According to RPBE on r2SCAN geometries, vacancy-assisted Y migration in rhodium aluminide (RhAl) (Pm-3m) (on Rh's site, paired with a vacancy of Rh) (remark: the same calculation in r2SCAN missed its lab check; may not be converged with the cell's size; an upper bound) has an activation energy for diffusion with a frozen-in vacancy concentration of 2.99 eV. According to RPBE at r2SCAN's lattice, C on Si's site next to vanadium (V, which isn't a vacancy) on Si's site in 4H-SiC (P63mc) (4H polytype, charge +1, Cs symmetry, local vibrational mode: the highest of 6 found about its light atoms, mostly of atoms other than the defect's C, in a phonon gap) (remark: its lab check passed, but had no case like this; the defect has a further local mode, which wasn't calculated) has a vibrational frequency in the harmonic approximation of 703 cm⁻¹. At the HSE06 ΔSCF on r2SCAN+rVV10 geometries level, a surface Ta atom (bonded to 5 O, and to Cl of the adsorbate; 1.9 Å below the adsorbate-free surface's top heavy atom) beside reacted SiH2Cl2 (split into ClH2Si (on O) and Cl (on Ta)) on a-Ta₂O₅ (4.7 OH/nm²) (coverage 0.79 per nm²) (remark: its lab check passed, but had no case like this; one small patch, and a learned potential made the glass; the surface is metastable, as it has a lower form; other products may be lower; less sure for a transition metal in a compound) shows a Ta 4f7/2 BE shift from the substrate signal of -0.16 eV. At the RPBE level, indium at the Σ13 (510)[001] symmetric tilt boundary of body-centered cubic Mo (one solute atom per 0.76 nm²) (remark: the same calculation in r2SCAN missed its lab check) shows a segregation energy at the most stable site, relative to a substitutional site in bulk Mo (negative = favorable segregation) of -1.29 eV. According to DFT (r2SCAN), O bound to the N vacancy in TaTiN₂ (I4₁/amd) (O next to 3 Ta and 3 Ti and 2 N, including the vacancy's formation, O taken from H2O with release of H2, removed N referred to the pure element) (remark: not checked against measurements; the real crystal is probably full of vacancies, unlike this ideal one) has an energy of solution ΔE_sol (ZPE not included) of 1.02 eV and a heat of solution with zero-point correction of 0.78 eV. According to r2SCAN with half a core hole, an O atom (neighbours Ga at 1.94 Å (which has 4 O), Ga at 1.96 Å (4 O), Ga at 1.99 Å (4 O)) in amorphous GaZnO_x (Ga/Zn = 2/1) (defect-free, quenched sample 3, 1 eV broadening, energy scale calibrated to ZnO's measured peak) (remark: not checked against measurements; a learned potential made the glass) has an absolute height of the 1st of 2 peaks in the oxygen K-edge absorption spectrum of 1.32 Mb and a X-ray absorption cross-section σ at the 2nd of 2 O K-edge peaks of 1.14 Mb. At the r2SCAN+rVV10 level, an unsupported (11-20) film of hexagonal (P-3m1) La₂O₃, 8 cation layers thick (indexed on a 3.9 × 3.9 × 6.1 Å cell, with 2 H2O taken up on each face per 41 Å² cell) (remark: not checked against measurements) shows a ⟨d_M–O⟩ for surface μ_4-O of 2.49 angstrom, a mean Bader charge of 4-coordinate oxygen at the surface of -1.40 e, an average M–OH bond length for surface OH coordinated to 2 cations of 2.60 angstrom, a mean Bader charge q_B of surface OH species shared by 2 metal centres of -0.78 e, an average M–OH bond length for surface OH coordinated to 3 cations of 2.52 angstrom and a mean Bader charge q_B of surface OH species shared by 3 metal centres of -0.74 e. According to rev-vdW-DF2, Ta((CH3)3CN)(HN(CH3)2)(NH) adsorbed on N-terminated ε-TaN(10-11) has a minimum bond length from adsorbed-species tantalum to surface nitrogen of 2.15 angstrom, a shortest bond from adsorbate Ta to surface Ta of 2.79 angstrom, a minimum bond length from adsorbed-species nitrogen to surface tantalum of 2.09 angstrom, a length of the longest C-C bond within the adsorbed species of 1.54 angstrom, a d_max(Ta-N) within the adsorbate of 2.26 angstrom and an internal C-N bond length of the adsorbate of 1.48 angstrom. According to DFT-PBEsol, the band of the bend of SiH bonded to three Si (8 modes per cell) at the reacting site after the step GeCl4(g) → GeCl3* + Cl* (at two bonded surface atoms (bare Si and bare Si)) on otherwise H-covered Si(110) (1.3 nm² cell) (remark: not checked against measurements; the product may have lower forms; rough, from few k-points) has a sum of the two in-plane components of the infrared intensity per cell of 2000 km/mol. According to r2SCAN ΔSCF on r2SCAN+rVV10 geometries, a Cl atom (bonded to Hf, and to Hf of the surface) of intact adsorbed HfCp2Cl2 on hydroxylated (-111) surface of monoclinic HfO₂ with 2.3 terminal and 2.3 bridging OH groups per nm² (coverage 0.76 per nm²) (remark: not checked against measurements) has a core-level Cl 2p3/2 binding-energy shift (relative to Cl bonded to Hf in gaseous HfCp2Cl2) of -0.77 eV, an initial-state part of the Cl 2p3/2 shift (relative to Cl bonded to Hf in gaseous HfCp2Cl2) of 0.44 eV and a final-state (screening) part of the Cl 2p3/2 shift (relative to Cl bonded to Hf in gaseous HfCp2Cl2) of -1.21 eV. At the r2SCAN with half a core hole level, an O atom (neighbours Ga at 1.83 Å (which has 4 O), Ga at 1.95 Å (5 O), In at 2.07 Å (4 O); 2.74 Å from the defect) at an O vacancy (charge +2; the missing O was bonded to 1 In and 2 Ga; nearest metals Ga at 2.2 Å, Ga at 2.4 Å, Ga at 2.8 Å, Ga at 2.8 Å and In at 2.9 Å) in amorphous In-Ga oxide (In:Ga = 1:5) (1 eV broadening, energy scale calibrated to ZnO's measured peak) (remark: such values missed their lab check; a learned potential made the glass) shows an O K-edge absorption onset at a cross section of 0.25 Mb of 532.08 eV, a centroid energy of the O K-edge absorption spectrum between 528 and 548 eV of 538.99 eV, a location of the 1st of 4 maxima in the O K-edge absorption cross-section of 536.5 eV, an energy of the 2nd of 4 peaks in the O K-edge XANES of 538.6 eV, an energy of the 3rd of 4 absorption maxima at the oxygen K edge of 542.9 eV and an O K-edge XAS peak position (4th of 4 peaks) of 546.0 eV. According to binary-encounter-Bethe (BEB) theory on G0W0 levels//ωB97X-D3(BJ), gaseous Ta(tBu)Cl4 (name: (tert-butyl)tetrachlorotantalum) (remark: not checked against measurements) has a maximum total electron-impact ionization cross section of 29.9 Å² and an electron energy at the peak of the ionisation cross section of 70 eV. According to r2SCAN+rVV10, the etch step (*NH)2(*O)Si(OH) + HF(g) → (*NH)2SiF(OH) + *OH (HF breaking the Si-O back bond) on amorphous Si2N2O with 1.7 NH2, 3.4 OH and 3.4 NH per nm² (at the Si that starts bonded to O at 1.62, O at 1.66, N at 1.70 and N at 1.73 Å, whose 1.66 Å bond breaks, 1.18 nm² cell) (remark: not checked against measurements; one patch of a glass that a learned potential made; one site of one small amorphous model; the product has a lower form; the surface is metastable, as it has a lower form) has an energy of reaction from isolated reactants to product at the most favorable site sampled of -0.85 eV. At the DFT (r2SCAN) level, an H atom (neighbours Ga at 1.60 Å (which has 3 O), In at 2.00 Å (4 O); nearest O at 2.51 and 2.65 Å) at an O vacancy holding one H (charge -1; as H on metal; the missing O was bonded to 2 In, 1 Ga and 1 Zn; nearest metals Ga at 2.1 Å, In at 2.2 Å, Zn at 2.2 Å, In at 2.4 Å and Zn at 3.2 Å) in a-InGaZnO (In:Ga:Zn = 1:3:2) (remark: such values missed their lab check, which had only other elements; a learned potential made the glass; it may ionize in a larger cell; metals trap two of the electrons, and in HSE06 such forms are almost never as stable as charge +1) shows a C_Q(²H) of 0.084 MHz and an EFG asymmetry parameter η of 0.15. According to HSE06-D3(BJ) on r2SCAN+rVV10 geometries, a 6-layer stack of WS2 in AbA BcB CaC AbA CaC AbA stacking (sites lettered from the bottom, anions in capitals) (remark: not checked against measurements) has a Δφ (electrostatic potential in vacuum, above minus below) of -146.2 mV and a 2D sheet polarization normal to the plane (positive toward the top) of -1.294 pC/m. According to ωB97M-V/SMD//B3LYP-D4 with no outer waters, the aqueous conversion of [Ga(C2H3N3)2(OH)(H2O)3]²⁺ (octahedral, singlet, ligand bound by 2 ring N, protonated at ring N ×2) to [Ga(C2H3N3)2(OH)(H2O)2]²⁺ (trigonal bipyramidal, singlet, ligand bound by 2 ring N, protonated at ring N ×2) (balanced by liquid water; ligand, in any protonation state: 1,2,4-triazole) (remark: not checked against measurements) has a ΔG°(25 °C) of 10.0 kJ mol⁻¹.